First-principles data

[PBEsol on r2SCAN geometries] trigonal Al3Ni2 (#164), La diffusing by the vacancy mechanism, substitutional on the Ni site, paired with a Ni vacancy, chemical potentials limited by the elemental phases or spontaneous vacancy formation, competing compounds neglected (remark: the same calculation in r2SCAN missed its lab check; an upper bound; diffusion in real samples may be far faster): activation energy of diffusion with equilibrium vacancies (Ni-rich) = 4.01 eV, activation energy of diffusion with equilibrium vacancies (Al-rich) = 2.45 eV